DFT results

We ran r²SCAN+rVV10 with HSE06 band edges on GeSe(100) [Pnma] on top of MnF2(110) [P42/mnm] and found that its ΔE_v (GeSe relative to MnF2) is 2.29 eV and its ΔE_c (GeSe relative to MnF2) is -1.20 eV.

When PdF4(110) [Fdd2] on top of Si(111) [Fd-3m] is calculated with r²SCAN+rVV10 with HSE06 band edges, the ΔE_v (PdF4 relative to Si) is -1.40 eV and the ΔE_c (PdF4 relative to Si) is 0.443 eV.

When MgO(100) [Fm-3m] on top of BaSe3(100) [P-421m] is calculated with r²SCAN+rVV10 with HSE06 band edges, the ΔE_v (MgO relative to BaSe3) is -0.942 eV and the ΔE_c (MgO relative to BaSe3) is 3.89 eV.

We ran r²SCAN+rVV10 with HSE06 band edges on I-42m Cu2CdSnTe4(101) on F-43m ZnS(110) and found that its ΔE_v (Cu2CdSnTe4 relative to ZnS) is 1.19 eV and its ΔE_c (Cu2CdSnTe4 relative to ZnS) is -1.70 eV.

When F-43m CdS(111)A on P-3m1 MgI2(0001) is calculated with r²SCAN+rVV10 with HSE06 band edges, the ΔE_v (CdS relative to MgI2) is 1.31 eV and the ΔE_c (CdS relative to MgI2) is -0.716 eV.

We ran r²SCAN+rVV10 with HSE06 band edges on NaBr(100) [Fm-3m] on top of GaSb(100) [F-43m], coincidence cell 2 and found that its ΔE_v (NaBr relative to GaSb) is -3.43 eV and its ΔE_c (NaBr relative to GaSb) is 1.29 eV.

We ran r²SCAN+rVV10 with HSE06 band edges on Na3OCl(100) [Pm-3m] on top of MgO(100) [Fm-3m] and found that its ΔE_v (Na3OCl relative to MgO) is 0.564 eV and its ΔE_c (Na3OCl relative to MgO) is -2.47 eV.

When OsP2(010) [Pnnm] on top of Cu2O(111) [Pn-3m] is calculated with r²SCAN+rVV10 with HSE06 band edges, the ΔE_v (OsP2 relative to Cu2O) is -0.226 eV and the ΔE_c (OsP2 relative to Cu2O) is -0.801 eV.